Simulation summary

Formula, Symmetry, Functional, Result
Y2Ag2Sn3, Cmcm, r²SCAN, electric field gradient (EFG) V_zz at silver nuclei 2.65 ×10²¹ V/m²; asymmetry parameter of the electric field gradient at Ag 0.65
NaPbI3, R3c, r²SCAN+rVV10, electric field gradient (EFG) V_zz at iodine nuclei 24.0 ×10²¹ V/m²; asymmetry parameter of the electric field gradient at I 0.48; abs(C_Q) for I 399 MHz; frequency of the uppermost I NQR line 115 MHz
NaV3O7, C2, r²SCAN+U, electric field gradient (EFG) V_zz at sodium nuclei 1.59 ×10²¹ V/m²; asymmetry parameter of the electric field gradient at Na 0.54; abs(C_Q) for Na 4.01 MHz; frequency of the uppermost Na NQR line 2.10 MHz
TiPd3Au, P-1, r²SCAN, electric field gradient (EFG) V_zz at titanium nuclei -1.29 ×10²¹ V/m²; asymmetry parameter of the electric field gradient at Ti 0.53; abs(C_Q) for Ti 7.71 MHz; frequency of the uppermost Ti NQR line 1.60 MHz
CaLaGa3O7, Cmm2, r²SCAN, electric field gradient (EFG) V_zz at calcium nuclei -3.73 ×10²¹ V/m²; asymmetry parameter of the electric field gradient at Ca 0.14; abs(C_Q) for Ca 3.68 MHz; frequency of the uppermost Ca NQR line 0.788 MHz; electric field gradient (EFG) V_zz at lanthanum nuclei -20.0 ×10²¹ V/m²; asymmetry parameter of the electric field gradient at La 0.15
Ba8PtN2, C2/c, r²SCAN+rVV10, electric field gradient (EFG) V_zz at nitrogen nuclei 0.99 ×10²¹ V/m²; asymmetry parameter of the electric field gradient at N 0.70; abs(C_Q) for N 0.488 MHz; frequency of the uppermost N NQR line 0.452 MHz
Ca3Ni2P3, Cmcm, r²SCAN, electric field gradient (EFG) V_zz at nickel nuclei 2.91 ×10²¹ V/m²; asymmetry parameter of the electric field gradient at Ni 0.61; abs(C_Q) for Ni 11.4 MHz; frequency of the uppermost Ni NQR line 6.04 MHz
C2H10Cl2N2O, P21/c, r²SCAN+rVV10, electric field gradient (EFG) V_zz at oxygen nuclei -15.8 ×10²¹ V/m²; asymmetry parameter of the electric field gradient at O 0.95; abs(C_Q) for O 9.78 MHz; frequency of the uppermost O NQR line 2.61 MHz